Simulation summary

Li2VF6 (P42/mnm)
functional: r²SCAN+U
net magnetic moment: 0.11 μB per atom

Sc3Al2B2 (Cmmm)
functional: r2SCAN meta-GGA
net magnetic moment: 0.00 μB per atom